[r2SCAN+rVV10] α-quartz SiO2(10-10) with 7.6 vicinal silanols per nm², etch step (*O)SiF3 + HF(g) → *OH + SiF4(g) (HF breaking the last Si-O back bond; once the site has reacted with 2 HF), 1.31 nm² cell (remark: this method missed its lab check on barriers): activation energy from the adsorbed state = 1.27 eV, ΔE‡ measured from the separated reactants = 0.60 eV, transition-state energy relative to the adsorbed products = 1.17 eV